First-principles data

NiCu6Zn8 (P-3m1, #164), slab: large / DFT-r2SCAN / r²SCAN adsorption energy of H: -0.46 eV / r²SCAN adsorption energy of S: -1.71 eV / E_ads(H) − E_ads(S) (r2SCAN): 1.24 eV
HgZnSn2P4 (I-4, #82) / DFT-HSE06 / calculated electronic band gap: 1.1 eV
ε-FeSi (P213) / DFT-r2SCAN / ΔEf: -0.3 eV per atom [lab value: formation enthalpy = -19.2 kcal/mol, or -0.416 eV/atom (298 K, listed as formation energy)]
MgPtO2(OH)2 (P63/m, #176) / DFT-r2SCAN (remark: with most of the surface rearranged) / mean specific surface energy of the Wulff polyhedron: 0.53 J/m2 / proportion of the equilibrium particle surface occupied by the dominant facet type: 80 % / degree of flatness of the equilibrium particle shape: 1 / crystal elongation from the Wulff construction: 2.95 / particle sphericity from the Wulff construction: 0.80 / formation energy of a 5 nm nanoparticle: -1.312 eV per atom